Simulation summary

monoclinic (P21/c) ZrO2 with Al on 3.12% of the cation sites, Ga on 3.12% of the cation sites and compensating vacancies on 1.56% of the O sites, stress-free, one quasi-random Zr30AlGaO63 cell
functional: DFT-r2SCAN
remark: not checked against measurements
computed electronic band gap (counting any defect levels): 4.15 eV